Computed values

## indium gallium oxide (amorphous, 3 In per 1 Ga), In atom (bonded to 6 O at 2.07 to 2.35 Å), defect-free, quenched sample 5
r²SCAN results
remark: such values missed their lab check, which had only other elements; a learned potential made the glass
¹¹⁵In quadrupolar coupling constant C_Q: -207 MHz
electric field gradient asymmetry parameter: 0.89

## indium gallium oxide (amorphous, 1 In per 1 Ga), In atom (bonded to 6 O at 2.03 to 2.30 Å), defect-free, quenched sample 6
HSE06 on r²SCAN geometries results
remark: such values missed their lab check, which had only other elements; a learned potential made the glass
¹¹⁵In quadrupolar coupling constant C_Q: -252 MHz

## In-Ga-Zn oxide (amorphous, 3:2:1 metal atomic ratio), In atom (bonded to 6 O; 3.15 Å from the defect) at interstitial H (charge +1; as a hydroxyl; nearest metals Ga at 2.4 Å, In at 2.6 Å, Ga at 2.7 Å, Ga at 2.7 Å and In at 3.2 Å)
LAK on r²SCAN geometries results
remark: such values missed their lab check, which had only other elements; a learned potential made the glass
¹¹⁵In quadrupolar coupling constant C_Q: 214 MHz

## indium gallium oxide (amorphous, 1 In per 2 Ga), In atom (bonded to 6 O at 2.12 to 2.39 Å), defect-free, quenched sample 3
HSE06 on r²SCAN geometries results
remark: such values missed their lab check, which had only other elements; a learned potential made the glass; the sign means little, as η is near 1
¹¹⁵In quadrupolar coupling constant C_Q: 148 MHz

## amorphous In-Zn oxide (In:Zn = 2:1), In atom (bonded to 5 O; 2.57 Å from the defect) at an O vacancy holding one H (charge +1; as H on metal; the missing O was bonded to 2 In and 1 Zn; nearest metals Zn at 1.8 Å, In at 2.1 Å, In at 2.6 Å, In at 3.7 Å and Zn at 3.8 Å)
LAK on r²SCAN geometries results
remark: such values missed their lab check, which had only other elements; a learned potential made the glass; includes a lasting rearrangement of the glass
¹¹⁵In quadrupolar coupling constant C_Q: 278 MHz

## In-Ga-Zn oxide (amorphous, 5:1:6 metal atomic ratio), In atom (bonded to 5 O at 2.06 to 2.21 Å), defect-free, quenched sample 5
HSE06 on r²SCAN geometries results
remark: such values missed their lab check, which had only other elements; a learned potential made the glass
¹¹⁵In quadrupolar coupling constant C_Q: -144 MHz

## In₂O₃ (amorphous), In atom (bonded to 6 O; 2.73 Å from the defect) (the lower in coupling of 2 such) at interstitial H (charge -1; as a hydroxyl; nearest metals In at 2.6 Å, In at 2.7 Å, In at 2.7 Å, In at 2.7 Å and In at 2.9 Å)
HSE06 on r²SCAN geometries results
remark: such values missed their lab check, which had only other elements; a learned potential made the glass; it may ionize in a larger cell; metals trap two of the electrons, and in HSE06 such forms are almost never as stable as charge +1
¹¹⁵In quadrupolar coupling constant C_Q: 140 MHz

## indium zinc oxide (amorphous, 5 In per 1 Zn), In atom (bonded to 6 O at 2.09 to 2.26 Å), defect-free, quenched sample 3
r²SCAN results
remark: such values missed their lab check, which had only other elements; a learned potential made the glass
¹¹⁵In quadrupolar coupling constant C_Q: -227 MHz
electric field gradient asymmetry parameter: 0.23

## In-Ga-Zn oxide (amorphous, 4:1:1 metal atomic ratio), In atom (bonded to 6 O at 2.15 to 2.25 Å), defect-free, quenched sample 7
HSE06 on r²SCAN geometries results
remark: such values missed their lab check, which had only other elements; a learned potential made the glass
¹¹⁵In quadrupolar coupling constant C_Q: 177 MHz

## In-Ga-Zn oxide (amorphous, 1:4:1 metal atomic ratio), In atom (with a share of the trapped electrons; neighbours O at 2.16, 2.16 and 2.17 Å; nearest metal Zn at 2.63 Å; 4.05 Å from the defect) at an O vacancy holding one H (charge -1; as H on metal; the missing O was bonded to 1 In, 1 Ga and 1 Zn; nearest metals Ga at 1.7 Å, In at 2.0 Å, Zn at 2.2 Å, Ga at 3.2 Å and Ga at 3.7 Å)
r²SCAN results
remark: such values missed their lab check, which had only other elements; a learned potential made the glass; metals trap two of the electrons, and in HSE06 such forms are almost never as stable as charge +1
¹¹⁵In quadrupolar coupling constant C_Q: -297 MHz
electric field gradient asymmetry parameter: 0.67

## indium gallium oxide (amorphous, 2 In per 1 Ga), In atom (bonded to 6 O; 3.38 Å from the defect) (the higher in coupling of 2 such) at an O vacancy (charge 0; the missing O was bonded to 2 In and 1 Ga; nearest metals In at 1.7 Å, Ga at 1.9 Å, In at 2.4 Å, In at 3.4 Å and In at 3.4 Å)
HSE06 on r²SCAN geometries results
remark: such values missed their lab check, which had only other elements; a learned potential made the glass; it may ionize in a larger cell
¹¹⁵In quadrupolar coupling constant C_Q: 148 MHz

## amorphous In-Zn oxide (In:Zn = 1:1), In atom (neighbours O at 1.99, 2.03, 2.10 and 2.12 Å; nearest metal Zn at 2.88 Å; 2.44 Å from the defect) at an O vacancy (charge +2; the missing O was bonded to 2 In and 2 Zn; nearest metals In at 2.4 Å, In at 2.7 Å, Zn at 2.7 Å, Zn at 2.7 Å and Zn at 2.7 Å)
LAK on r²SCAN geometries results
remark: such values missed their lab check, which had only other elements; a learned potential made the glass
¹¹⁵In quadrupolar coupling constant C_Q: -368 MHz
electric field gradient asymmetry parameter: 0.44

## In-Ga-Zn oxide (amorphous, 10:1:1 metal atomic ratio), In atom (with a share of the trapped electrons; neighbours O at 2.09, 2.16, 2.33 and 2.50 Å; nearest metal In at 2.88 Å; 5.89 Å from the defect) at interstitial H (charge -1; as a hydroxyl; nearest metals In at 2.4 Å, In at 2.7 Å, In at 2.8 Å, Ga at 2.9 Å and In at 3.4 Å)
LAK on r²SCAN geometries results
remark: such values missed their lab check, which had only other elements; a learned potential made the glass; the structure isn't a minimum in HSE06; it may ionize in a larger cell; metals trap two of the electrons, and in HSE06 such forms are almost never as stable as charge +1; includes a lasting rearrangement of the glass; the sign means little, as η is near 1
¹¹⁵In quadrupolar coupling constant C_Q: 329 MHz
electric field gradient asymmetry parameter: 0.96

## In-Ga-Zn oxide (amorphous, 3:1:1 metal atomic ratio), In atom (bonded to 4 O; to 5 O without the defect; 2.33 Å from the defect) at an O vacancy (charge 0; the missing O was bonded to 4 In; nearest metals In at 1.9 Å, In at 2.3 Å, In at 2.6 Å, In at 2.6 Å and In at 2.8 Å)
HSE06 on r²SCAN geometries results
remark: such values missed their lab check, which had only other elements; a learned potential made the glass; it may ionize in a larger cell
¹¹⁵In quadrupolar coupling constant C_Q: -368 MHz

## amorphous In-Ga-Zn oxide (In:Ga:Zn = 1:3:2), In atom (with a share of the trapped electrons; neighbours O at 2.23, 2.24, 2.25, 2.25 and 2.46 Å; nearest metal Ga at 2.57 Å; 3.62 Å from the defect) at interstitial H (charge -1; as a hydroxyl; nearest metals Ga at 2.3 Å, Zn at 2.4 Å, Zn at 2.7 Å, In at 2.8 Å and Ga at 2.8 Å)
LAK on r²SCAN geometries results
remark: such values missed their lab check, which had only other elements; a learned potential made the glass; metals trap two of the electrons, and in HSE06 such forms are almost never as stable as charge +1; includes a lasting rearrangement of the glass
¹¹⁵In quadrupolar coupling constant C_Q: -348 MHz
electric field gradient asymmetry parameter: 0.76

## amorphous In-Ga oxide (In:Ga = 1:5), In atom (bonded to 5 O; to 6 O without the defect; 3.74 Å from the defect) at interstitial H (charge -1; as H on metal; nearest metals Ga at 1.6 Å, Ga at 2.3 Å, Ga at 2.4 Å, Ga at 2.8 Å and Ga at 3.0 Å)
r²SCAN results
remark: such values missed their lab check, which had only other elements; a learned potential made the glass; usually not the lowest form at this charge
¹¹⁵In quadrupolar coupling constant C_Q: 345 MHz
electric field gradient asymmetry parameter: 0.72